DFT results

nickel(111) coating on zircon-structured hafnium silicate (101)
functional: r2SCAN+rVV10
remark: this method failed a lab check: a work of adhesion's change between two substrates
work of separation: 1.51 J/m²
work of adhesion (at most twice the metal's surface energy): 1.51 J/m²
contact angle: 113 degrees

Pnma PtSi(011) on R-3m MgAl2Se4(0001)
functional: r2SCAN+rVV10 with HSE06 band edges
remark: this method failed a lab check: a barrier's change between two metals on one substrate
electron barrier: 0.66 eV
hole barrier: 1.29 eV